DFT results

Cu2ZnGeSe2S2 (Pmn21); BSE on r2SCAN; linear dichroism of the S K edge: 0.42 Mb; depth of the S K edge's first peak under the conduction band by the Bethe-Salpeter equation: 0.5 eV
Nd$_2$O$_2$(CN$_2$) (neodymium dioxymonocyanamide) (P$\bar{3}$m1); r²SCAN; formation energy: -2.29 eV per atom